With DFT-r2SCAN, we obtain for As2 Ca1 Pd2 in I4/mmm ((001) plane strained biaxially by -4.5%) (remark: doubtful) a strain energy of 31.20 meV atom⁻¹.
Calculations on C3 Nb3 Ta1 in R3m ((0001) plane strained biaxially by +1%) with MACE-MPA-0 (machine-learned potential) yield a strain energy of 3.864 meV atom⁻¹ and a half-trace of the in-plane stress tensor (compression negative) of 4.869 GPa.